3-atom Mn cluster on α-SiO2(101) (cristobalite) with a surface F density of 4.9 nm⁻², minimum-energy surface-parallel geometry / r2SCAN+rVV10 (remark: the flat form isn't level) / shortest Mn-Mn distance in the cluster: 2.76 angstrom / shortest bond length to surface F: 2.71 angstrom / cluster net charge from Bader analysis: 0.15 e / ms of the cluster (Hirshfeld, net): 14.8 μB / adhesion energy of the cluster to the support, without cluster relaxation energy (positive = attractive): 0.35 eV
6-atom Mn cluster on clean beta-phase Si3N4(0001), minimum-energy surface-parallel geometry / r2SCAN+rVV10 (remark: the program warned about an electronic state; the surface is metastable, as it has a lower form; the flat form isn't level) / shortest Mn-Mn distance in the cluster: 2.58 angstrom / shortest bond length to surface N: 1.96 angstrom / cluster net charge from Bader analysis: 4.17 e / ms of the cluster (Hirshfeld, net): 0.3 μB / adhesion energy of the cluster to the support, without cluster relaxation energy (positive = attractive): 17.78 eV
Mn_2 supported on CH3-passivated Si(111), every top-layer Si atom capped by a single CH3, most stable 3D or vertical isomer / r2SCAN+rVV10 (remark: may include a change of the surface itself; an atom lies within the surface) / shortest Mn-Mn distance in the cluster: 2.39 angstrom / shortest bond length to surface Si: 2.27 angstrom / ms of the cluster (Hirshfeld, net): 5.5 μB / adhesion energy of the cluster to the support, without cluster relaxation energy (positive = attractive): 1.79 eV